According to r2SCAN, U2Ni2In (P4/mbm) (+1.6% equibiaxial strain in (001)) has a density of states within about 0.2 eV of the Fermi energy of 1.844 states/eV per atom, a spin polarization near the Fermi level of 57.10 % and a largest single-site spin moment (m_max) of 1.740 μ_B.